At the PBEsol0 level, monoclinic HfSnGe2O8 (Cm) shows a theoretical band-gap energy of 4.5 eV. According to PW91, rhombohedral VWCN (R3m) (-1% uniaxial strain along [0001]) has a theoretical band-gap energy of 0.0 eV. At the GGA-PBEsol level, HgPbO3 (R32) shows a theoretical band-gap energy of 0.0 eV. At the GGA-PBEsol level, hexagonal niobium nitride Nb5N6 (P63/mcm) (+3.6% uniaxial strain along [11-20]) shows a theoretical band-gap energy of 0.0 eV. In the lab, unstrained NaNbO3 (Pbcm) shows a band gap of 3.4 eV (approximate typical value). At the PW91 level, NaNbO3 (R3m) (-1.5% biaxial strain in the (0001) plane) shows a theoretical band-gap energy of 2.2 eV. At the GGA-PBEsol level, TlAlF4 (I4/mcm) (+1.5% biaxial strain in the (110) plane, other dimensions held) shows a theoretical band-gap energy of 4.0 eV. When Ga0.75Al0.25As (alloy, F-43m) is measured, the band gap is 1.81 eV (film, 300 K, direct, reflectivity). At the HSE06@PBE level, tetragonal gallium aluminum arsenide Ga3AlAs4 (P-4m2) shows a theoretical band-gap energy of 1.6 eV. At the WC level, tetragonal Nb4CN2 (I4/mmm) (+1.5% biaxial strain in the (001) plane) shows a theoretical band-gap energy of 0.0 eV. According to PBE0, AgCrP2Se6 (C2) has a theoretical band-gap energy of 2.0 eV. At the RPBE level, tetragonal intermetallic TiIr2Al (P4/mmm) shows a theoretical band-gap energy of 0.0 eV. According to GGA-PBEsol, a sheet of NiV2O6 (+1% biaxial strain in its plane) (remark: doubtful) has a theoretical band-gap energy of 0.7 eV. At the WC level, orthorhombic PbSiO4 (Cmmm) (on the lattice of HfSiO4) shows a theoretical band-gap energy of 0.7 eV.